Simulation summary

Calculations on BaCaOSe in P63mc, No. 186 (on the lattice of BaCaOS) with HSE06 yield a calculated E_gap of 4.14 eV.